At the r2SCAN+rVV10 level, monoclinic Sc5GeTe5 in C2/m shows a net magnetization of 0.00 μ_B/atom.

According to HSE06, ScNb3O6 in R32 has a net magnetization of 0.00 μ_B/atom.